Formula & Symmetry & System & Theory & Remark & Result \\
\hline
gaseous ZrCl3(NMe2) & - & name: trichloro(dimethylamido)zirconium & binary-encounter-Bethe (BEB) theory on Hartree-Fock orbitals with an ωB97M-V threshold & not checked against measurements; Hartree-Fock's electronic state may differ from DFT's & total ionization cross section at an incident electron energy of 70 eV 19.9 Å²; total ionization cross section at an incident electron energy of 100 eV 19.4 Å²; total ionization cross section at an incident electron energy of 200 eV 15.3 Å²; total ionization cross section at an incident electron energy of 500 eV 8.96 Å²; total ionization cross section at an incident electron energy of 1000 eV 5.42 Å² \\
Mo & Im$\bar{3}$m & H-N interstitial pair, separated by 3.22 Å, 1 host atom adjacent to both, 4 Mo around H, 6 Mo around N, 108-site supercell & PBEsol on rescaled r2SCAN geometries & not checked against measurements; the interaction reaches far, so further shells and periodic images may matter & binding energy (positive for attraction) 0.051 eV \\
γ-InSe & R3m & bromine at the selenium position, substitutional site 3a, coordination number 3 with In ligands, mean bond length at the site 2.65 Å & DFT-HSE06 & this method missed its lab check & highest stable defect charge state 1 e; lowest thermodynamically stable charge state 0.00 e \\
vapor-phase oxidative addition (OA) step PtCl2(CO) + SiH2Cl2 → Pt(SiH2Cl)Cl3(CO) & - & - & ωB97X-D3(BJ) & a species has a lower, rearranged form & ΔS$_r$(T = 298 K, P = 1 bar) -171.1 J/(mol K); ΔZPE of reaction 4.0 kJ/mol \\
gaseous TaBr & - & - & ωB97M(2)//PBE0-D3(BJ) & spin-orbit coupling is treated only roughly; a ground state's spin is unsure & energy of the quintet relative to the triplet 3.9 kJ/mol; relative energy of the broken-symmetry singlet (triplet = 0) 30.8 kJ/mol \\
LaAuIn & P-62m & r2SCAN structure & r2SCAN + Boltzmann transport with a constant mean free path & this method missed its lab check; so anisotropic that a polycrystal's value can lie far from the mean & apparent carrier concentration from the magnitude of the mean Hall coefficient at 295 K 0.866 ×10²² cm⁻³; Hall mobility per nanometre of carrier mean free path (T = 295 K) 2.61 cm²/(V s) \\
Cl in place of one Si atom 4.6 Å below the Si/Ti-terminated C54-TiSi2(131) surface & - & axes a < b < c & BEEF-vdW on rescaled rev-vdW-DF2 geometries & the same calculation in rev-vdW-DF2 missed its lab check on pure metals & Cl_Si defect formation energy with chemical potentials fixed by gas-phase HCl minus ½ H$_2$ for Cl and the elemental solid for Si 2.00 eV \\
(100) surface of Si$_{0.5}$Ge$_{0.5}$ with each dimer capped by OH at silicon and H at germanium, the groups alternating sides along the row & - & Si atom (in C3H9Si; bonded to 3 C, and to O of the surface) of the adsorbed product of the step O-H* + SiMe3(NMe2) → O-SiMe3* + HNMe2, areal coverage of 0.82 per square nanometer & PBEsol ΔSCF on r2SCAN+rVV10 geometries & its lab check passed, but had no case like this; one random arrangement of the alloy; the product may have lower forms & Si 2p3/2 XPS binding energy referred to the vacuum level of the surface before adsorption and calibrated to a single measured peak 105.45 eV; Si 2p3/2 CLS relative to the substrate component 1.69 eV \\
the reaction MoOCl4(g) + 5 SiH3N(CH3)2(g) → MoSi2(s) + 5 CH3NCH2(g) + 2 SiCl2(g) + SiO(g) + 10 H2(g) & - & - & ωB97M(2) with measured sublimation enthalpies and rev-vdW-DF2's formation energy of the solid & the same calculation in ωB97M-V missed its lab check & ΔH(298 K) of reaction 6.04 eV \\
polar orthorhombic (Pca21) Hf0.5Zr0.5O2 with Si on 6.25% of the cation sites & - & stress-free, one quasi-random Hf15Zr15Si2O64 cell, uniform polarization reversal through the tetragonal structure & DFT-r2SCAN & not checked against measurements; the tetragonal structure is distorted & switching barrier E$_b$ 16.2 meV per formula unit; energy of the switched state relative to the initial state, with the dopant sites unchanged 2.1 meV per formula unit; ferroelectric polarization P$_s$ along c, half of the total reversal 2P_s 39.0 μC/cm² \\
4H-SiC & P63mc & V on C's site, 4H polytype, quasi-cubic (k) C site, neutral, 3 unpaired electrons, V relaxed off the site, like an interstitial beside a vacancy & DFT-r2SCAN & - & on-site force constant of V along the softest direction 16.1 eV/Å²; intermediate principal on-site spring constant k$_{mid}$ of vanadium 30.6 eV/Å²; on-site spring constant k$_{max}$ of vanadium in the direction of greatest stiffness 30.6 eV/Å² \\
pristine β-Si$_3$N$_4$(0001) & - & band of the rock of CH3 bonded to N (mixed with the rock of CH3 bonded to C; twist of CH2 bonded to C and N; the highest in wavenumber of 3 such; one mode per cell) at the reacting site after the step Hf(NEtMe)4 → Hf(NEtMe)3* + NEtMe*, simulation cell of 1.5 nm² & rev-vdW-DF2 & such values missed their lab check in r2SCAN+rVV10; the product may have lower forms & harm. freq. 1206 1/cm \\
reaction Ir(EtCp)(CO)2(g) + 1/2 O3(g) → Ir(s) + cyclo[C(CHCH3)CHCHCHCH](g) + 2 CO(g) + 1/2 O2(g) + 1/2 H2O(g) & - & - & rev-vdW-DF2 & this method missed its lab check, putting depositions too far uphill & electronic energy of reaction 0.50 eV; reaction Gibbs energy at 200 °C with all gaseous species at partial pressures of 1 bar -1.49 eV; reaction Gibbs energy at 300 °C with all gaseous species at partial pressures of 1 bar -1.87 eV; reaction Gibbs energy at 400 °C with all gaseous species at partial pressures of 1 bar -2.24 eV \\
FeCl$_2$ surface with (10$\bar{1}$4) orientation & - & reaction Fe* + 2 Cl* + Hacac(g) → Fe vacancy + FeCl(acac)(g) + HCl(g) at a top Fe atom (originally bonded to 5 Cl), cell area 1.50 nm² & r2SCAN+rVV10 & this method missed its lab check on which materials etch; includes a rearrangement of the surface; the vacancy's form may be peculiar to r2SCAN+rVV10 & energy change of the overall reaction per etched atom 2.02 eV \\
Cu$_2$O(100) model of the Cu native oxide, with 5.6 bridging OH sites per nm² & - & reaction C5H7O2* + H2O → Hacac + OH* at a full inhibitor layer of acetylacetone (enol) (bound by Hacac + OH* → C5H7O2* + H2O; 2.8 per nm²), 1.43 nm² periodic slab, gas held at 10 Pa & transition-state theory on r2SCAN+rVV10 & this method missed its lab check on layers' densities and losses; a higher saddle may lie on the way; the saddle covers only part of the step; the top comes before the co-reactant splits & E$_a$(from adsorbed state, 250 °C) in the Arrhenius rate law 0.80 eV; log10 of the first-order pre-exponential factor for reaction of the adsorbed species in s⁻¹ at 250 °C 12.5; log10 k$_{fwd}$ (k$_{fwd}$ in s⁻¹, adsorbed reactant) at 250 °C 4.9; common logarithm of the rate coefficient for the reverse process (per second) at 250 °C 5.7; log10 of the reactive sticking probability at 250 °C -7.2 \\
tetragonal (P42/nmc) HfO$_2$:Y with Y at a cation-site fraction of 6.25% and compensating V_O at an O-site fraction of 1.56% & - & +2% biaxial strain relative to the polar phase's (001) plane, lowest-energy orientation for this phase, one Hf$_{30}$Y$_2$O$_{63}$ SQS cell & DFT-PBEsol & the same calculation in r2SCAN+rVV10 missed its lab check; the tetragonal cell is distorted, and is tetragonal only on average & mean strain-clamped static permittivity, electronic plus ionic 27.5; out-of-plane static permittivity at fixed strain, fourfold axis in plane 28.1; lowest principal static dielectric constant at constant strain 18.0; middle principal static relative permittivity at fixed strain 27.8; highest principal component of the static clamped-strain permittivity 36.7 \\
RuAl & Pm$\bar{3}$m & fluorine trapped by the aluminum vacancy, 2 Al and 2 Ru neighbouring F, after migration of one Ru from its own sublattice to that of Al, energy to create the vacancy included, F supplied by HF liberating H$_2$, Al removed to a pure Al reservoir & DFT-r2SCAN & not checked against measurements & energy of solution ΔE$_{sol}$ (ZPE not included) 4.49 eV; ZPE-corrected solution energy 4.42 eV \\
Au adatom on Ag(111) & - & without surface reaction & r2SCAN+rVV10 & this method missed its lab check & adatom binding energy E$_b$, free-atom reference (positive = bound) 3.10 eV \\
gas-phase dissociation InMeEt → InEt + CH3 & - & - & CCSD(T)//ωB97X-D3(BJ) & not checked against measurements & ΔE$_{diss}$(0 K) 1.08 eV \\
SiO$_2$/4H-SiC stack with (0001) and (000-1) interfaces (model 3) & - & C dangling bond (backed by three Si, a C adatom on the hollow site) (charge 0; spin moment 1 μB; 0.4 Å into the amorphous SiO2 from the interface at the Si face (0001) of 4H-SiC; nearest its centre are C at 0.0 Å, Si at 2.0 Å and Si at 2.0 Å) in a stack & PBEsol on HSE06 geometries & atoms' shifts narrowly missed their lab check; one small model of the interface & initial-state contribution to the defect-induced C 1s binding-energy shift of an atom 0.0 Å from the defect's center 0.68 eV; defect-induced ΔE$_B$(Si 2p) (initial state, averaged over 3 atoms 2.0 Å from the defect center) 0.02 eV; defect-induced ΔE$_B$(C 1s) (initial state, averaged over 3 atoms 2.6 Å from the defect center) 0.13 eV; initial-state contribution to the defect-induced O 1s binding-energy shift of an atom 3.2 Å from the defect's center -0.04 eV; defect-induced ΔE$_B$(O 1s) (initial state, averaged over 2 atoms 3.3 Å from the defect center) -0.03 eV; initial-state contribution to the defect-induced O 1s binding-energy shift of an atom 3.4 Å from the defect's center -0.11 eV \\
Si-segregated Mo(110)/Ti(0001) coincidence interface & - & lowest-energy interstitial site, 1 solute atom per 1.05 nm², 15:14 surface-cell match, 0.4° rotation, Ti strains of 1.4% and -0.6% & DFT-r2SCAN & not checked against measurements; an idealized interface, with no sites tried inside the Ti; the partner has distorted & solute binding energy relative to a substitutional site in bulk Mo, negative if bound -1.37 eV \\
the aqueous cleavage of the Ge-O bond of Ge(OH)3-OSiH3 (a cluster model of SiGe's oxide) by NH2OH (by its O) & - & 3 further explicit waters, etchant at 1 mol/L, associative path & ωB97M-V/SMD//B3LYP-D4 & this method missed its lab check & largest free energy barrier at 25 °C measured from the reactants or any preceding minimum 60.1 kJ/mol; common logarithm of the transition-state theory (TST) rate per bond per second in 1 molar etchant at 25 °C 2.3; per-bond log_10(k$_{TST}$/L mol⁻¹ s⁻¹) at 25 °C in the dilute limit 2.3 \\
bare β-Ga2O3(010) & - & Cl atom (bonded to 2 Ga of the surface) of the adsorbed product of the step MoO2Cl2 → MoO2Cl* + Cl*, coverage 0.73 per nm² & PBEsol ΔSCF on r2SCAN+rVV10 geometries & not checked against measurements; the surface is metastable, as it has a lower form; the product may have lower forms & Cl 2p3/2 BE shift (reference: Cl attached to Mo in MoO$_2$Cl$_2$ vapor) -1.16 eV \\
a Si dangling bond (backed by three O) near the interface of SiO2 on Si(001) (model 2) & - & 2.6 Å into the amorphous SiO2 from interface 1, total charge 0, reaction: Si-H + NH3 → Si-NH2 + H2 & RPBE + transition-state theory with a kT/h prefactor & one path at one site in one model; not checked against measurements & log10 k$_f$ (k$_f$ in s⁻¹, ZPE-corrected) at 125 °C -15.2; log10 k$_f$ (k$_f$ in s⁻¹, ZPE-corrected) at 400 °C -3.5; base-10 logarithm of the reverse rate constant (s⁻¹) including zero-point energy at 125 °C -16.8; base-10 logarithm of the reverse rate constant (s⁻¹) including zero-point energy at 400 °C -4.4 \\
solid Ga(PMe3)ClH2 & - & molecular crystal, space group P21, 2 formula units per primitive cell & PBE0-D4//rev-vdW-DF2 & the same calculation in rev-vdW-DF2 missed its lab check on differences between like compounds; melting and decomposition are ignored; this method overstates metal-organics' vapor pressures, on average over tenfold & log10 of the vapor pressure in Pa at 25 °C -1.3; log10 of the vapor pressure in Pa at 75 °C 1.1; log10 of the vapor pressure in Pa at 125 °C 2.8; equilibrium sublimation temperature at p = 1 Torr 377 K \\
Al3Zr & I4/mmm & W on Al's site, the 4d Al site, D023 structure & RPBE & not checked against measurements & formation energy relative to the most stable W site in the extreme Al-rich limit, where a native defect has zero formation energy 2.23 eV; formation energy relative to the most stable W site in the extreme Zr-rich limit, where a native defect has zero formation energy 0.06 eV; defect formation energy relative to the lowest-energy W site, with chemical potentials halfway between their extremes 0.60 eV \\
(Be, Ge)-codoped w-AlN with Be on 8.33% and Ge on 8.33% of cation sites & - & fully relaxed, single Al$_{40}$Be$_4$Ge$_4$N$_{48}$ SQS & r2SCAN+rVV10 & - & average Born dynamical charge of N transverse to the c axis -2.52 e; average cc component of the Born effective charge tensor of N -2.67 e \\
the reaction Ru(PhEt)(chd)* → Ru(chd)* + PhEt* on Ru(10-11) & - & PhEt: ethylbenzene, chd: 1,3-cyclohexadiene & RPBE//rev-vdW-DF2 & this method puts whole depositions too far uphill & ΔE$_{rxn}$ (species adsorbed separately) -2.04 eV \\
CH$_2$NH* dissociation to CH$_2$* + NH* on NiSi$_2$(111)-Si & - & - & rev-vdW-DF2 & this method missed its lab check & E$_{TS}$ − E$_{IS}$, with the adsorbed reactant as initial state 1.55 eV; E$_{TS}$ − E(gas-phase reactant) 0.13 eV \\
a-InZnO (In:Zn = 1:3) & - & In atom (bonded to 5 O; to 6 O without the defect; 3.61 Å from the defect) at an O vacancy holding one H (charge -1; as H on metal; the missing O was bonded to 1 In and 3 Zn; nearest metals Zn at 1.5 Å, Zn at 2.0 Å, Zn at 2.1 Å, In at 2.1 Å and In at 3.5 Å) & DFT-r2SCAN & not checked against measurements; a learned potential made the glass; it may ionize in a larger cell; metals trap two of the electrons, and in HSE06 such forms are almost never as stable as charge +1; without the cell's charged background, about 0.2 eV higher per unit of positive charge; with the core hole its sign may differ & In 1s binding energy shift without final-state effects, relative to the In average in the defect-free film -0.29 eV; In 1s binding energy shift in the initial-state approximation, relative to the same atom without the defect 0.10 eV \\
amorphous InGaZnO_x (In/Ga/Zn molar ratio 1/3/2) & - & Zn atom (bonded to 4 O; 3.36 Å from the defect) at interstitial H (charge -1; as H on metal; nearest metals Zn at 1.7 Å, Zn at 2.1 Å, Ga at 2.5 Å, In at 3.2 Å and Zn at 3.4 Å) & HSE06 on r2SCAN geometries & such values missed their lab check; a learned potential made the glass; usually not the lowest form at this charge & ⁶⁷Zn quadrupole coupling constant (C_Q) 25.0 MHz \\
a-InGaZnO$_4$ (low density, 4.75 g/cc) & - & In atom (neighbours O at 2.10, 2.10, 2.10, 2.21 and 2.35 Å; H at 2.28 Å; nearest metal Ga at 2.96 Å; 2.28 Å from the defect) at an O vacancy holding two H (charge +1; as two H on metals; the missing O was bonded to 2 In and 1 Ga; nearest metals Ga at 1.7 Å, In at 2.0 Å, In at 2.4 Å, Ga at 3.3 Å and Zn at 3.9 Å) & LAK on r2SCAN geometries & a learned potential made the glass; the structure isn't a minimum in HSE06; this form is never the stable one in HSE06 & local s spin magnetization inside the PAW sphere -0.006 electrons; p-projected spin density integrated over the atomic PAW sphere -0.003 electrons; d component of the site-projected spin magnetisation (PAW sphere) 0.003 electrons \\